Calculated properties

We ran HSE06 on Mg on Si's site in 3C-SiC (F-43m) (3C polytype, charge +1, spin 3/2, about Td symmetry, nucleus: C with 4 Si at 1.88 to 1.89 Å, 5.97 Å from the atom with the most spin, mean of 12 alike) and found that its principal ¹³C hyperfine value (smallest in size) is 0.06 MHz, its principal ¹³C hyperfine value (middle in size) is 0.12 MHz, its principal ¹³C hyperfine value (largest in size) is 1.32 MHz and its core-polarization part of the isotropic ¹³C hyperfine coupling is -0.43 MHz.

We ran HSE06 on the Be$_{\mathrm{C}}$-Mg$_{\mathrm{C}}$ associate in cubic C (Fd$\bar{3}$m) (charge -1, spin 1/2, about Cs symmetry, nucleus: C with 3 C at 1.49 to 1.51 Å and 1 Mg at 1.94 Å, 2.83 Å from the atom with the most spin, mean of 2 alike) and found that its principal ¹³C hyperfine value (smallest in size) is 19.1 MHz, its principal ¹³C hyperfine value (middle in size) is 19.5 MHz, its principal ¹³C hyperfine value (largest in size) is 55.4 MHz and its core-polarization part of the isotropic ¹³C hyperfine coupling is -13.2 MHz.